- Ga segregated at the Σ5 (310)[001] symmetric tilt grain boundary in fcc Al, area per solute atom of 1.01 nm²: GGA-PBEsol (remark: only its sign in r2SCAN was checked against measurements) Rice-Wang change in cleavage work per impurity atom (negative when embrittling), impurity left in place on cleavage -0.26 eV
- Al-site Co at the coincidence interface of RhAl(110) on O-terminated α-quartz SiO₂(0001), 1 solute per 1.25 nm², 10:6 surface unit cell match, twist angle 0°, SiO₂ strain 0.9% and -1.1%: r²SCAN (remark: this method missed its lab check; an idealized interface, with no sites tried inside the SiO2; the partner has distorted; the conductor would break within itself first; the fracture surfaces are metastable; the bare oxygen-rich face may have a lower form) ΔW_sep per solute atom (Rice-Wang), solute on the RhAl fracture surface, negative for embrittlement -0.80 eV, change in ideal work of separation per unit area on solute segregation, solute remaining on the RhAl surface -0.10 J/m^2
- Mn at the Σ13 (510)[001] STGB in bcc Mo, area per solute atom of 0.76 nm²: GGA-PBEsol (remark: only its sign in r2SCAN was checked against measurements) Rice-Wang change in work of separation per solute atom, solute at its most stable site on either fracture surface (negative if embrittling) -0.17 eV
- Zn at the coincidence interface of Mo(110) with Ti-terminated TiN(111), one solute atom per 0.98 nm², matched at 14:13 surface cells, rotated by 0.8°, TiN strained by 0.2% and -2.7%: RPBE (remark: the same calculation in r2SCAN missed its lab check; an idealized interface, with no sites tried inside the TiN) ΔW_sep per solute atom (Rice-Wang), solute on the TiN fracture surface, negative for embrittlement -0.62 eV